Calculated properties

InGeTe3 [R-3] was studied in HSE06, where its computed minimum direct energy gap equals 1.28 eV and its computed fundamental gap including spin–orbit effects equals 0.95 eV. Na2CuTaSe4 [P-42m] was studied in HSE06, where its computed minimum direct energy gap equals 3.03 eV, its crystal density equals 3.40 g cm⁻³ and its E_compound − E_competing phases equals -1 meV per atom. Within HSE06, OsPS [P21/c] is found to have a computed minimum direct energy gap of 1.77 eV. Within HSE06, RbTa(PO4)2 [R-3] is found to have a computed minimum direct energy gap of 5.51 eV. Within HSE06, manganese metasilicate [Cc] is found to have a computed minimum direct energy gap of 3.98 eV. BaAu2Se2 [C2/m] was studied in HSE06, where its computed minimum direct energy gap equals 1.42 eV. Within HSE06, PbHfS3 [Pnma] is found to have a computed minimum direct energy gap of 2.17 eV. RbNaSn2 [P21/c] was studied in HSE06, where its computed minimum direct energy gap equals 1.12 eV. K2CaZrSe4 [P2/c] was studied in HSE06, where its computed minimum direct energy gap equals 2.37 eV. zinc phosphorus trisulfide [R-3] was studied in r²SCANh, where its computed minimum direct energy gap equals 3.61 eV and its crystal density equals 3.08 g cm⁻³. As measured, Zn2P2S6 (monoclinic, C2/m) has a density of 3.24 g/cm³ (calculated from lattice parameters, X-ray). SrMg4SiSb2 [R-3m] was studied in HSE06, where its computed minimum direct energy gap equals 1.72 eV. KCo2F6 [F-43m] was studied in r²SCAN+U, where its computed minimum direct energy gap equals 1.84 eV. Within HSE06, K2PdCl2F2 [Cmmm] is found to have a computed minimum direct energy gap of 3.13 eV. LuO(OH) [P21/m] was studied in HSE06, where its computed minimum direct energy gap equals 5.58 eV and its crystal density equals 8.25 g cm⁻³. PbThO2(TeO3) [Cm] was studied in r²SCANh, where its computed minimum direct energy gap equals 4.20 eV and its crystal density equals 8.01 g cm⁻³. SrMgSe2 [R-3m] was studied in HSE06, where its computed minimum direct energy gap equals 3.20 eV. Cs2ThMoO6 [Fm-3m] was studied in HSE06, where its computed minimum direct energy gap equals 3.14 eV. Within r²SCAN+rVV10, copper(II) fluoride [Pna21] is found to have a computed minimum direct energy gap of 1.13 eV. Within HSEsol, thallium bismuth telluride [R-3m] is found to have a computed minimum direct energy gap of 0.57 eV, a crystal density of 8.19 g cm⁻³ and an E_compound − E_competing phases of -38 meV per atom. As measured, it has a density of 8.06 g/cm³ (rhombohedral, experimental density). RbAlW2O8 [P-3m1] was studied in HSE06, where its computed minimum direct energy gap equals 6.31 eV. magnesium fluorosilicate [P312] was studied in HSE06, where its computed minimum direct energy gap equals 10.25 eV, its crystal density equals 2.11 g cm⁻³ and its E_compound − E_competing phases equals 84 meV per atom. Ba2OBr2 [Ibam] was studied in HSE06, where its computed minimum direct energy gap equals 4.59 eV. LiBePO4 [I-4] was studied in r²SCAN0, where its computed minimum direct energy gap equals 10.49 eV, its crystal density equals 2.71 g cm⁻³ and its E_compound − E_competing phases equals 27 meV per atom. CsBiCl6 [F-43m] was studied in HSEsol, where its computed minimum direct energy gap equals 1.87 eV, its crystal density equals 3.22 g cm⁻³ and its E_compound − E_competing phases equals 93 meV per atom.